With a mean-field microkinetic model on rev-vdW-DF2 (worse than guessing on published processes), we obtain for thermal ALD of Ru on Ru(10-15) from Ru(EtCp)2, then O2, then H2 (doses: 10 Pa for 2 s then 100 Pa for 10 s then 100 Pa for 10 s, with 5 s purges) (remark: this model missed its lab check; every site acts as a step edge in the model; the precursor already loosens a ligand as it lands; the model has no sink for the precursor's carbon, so any that stays limits growth; the precursor may go on decomposing, so the real window may end far lower; the film may be impure) a lowest temperature of the ALD window (scanned from 50 to 400 °C) of 175 °C.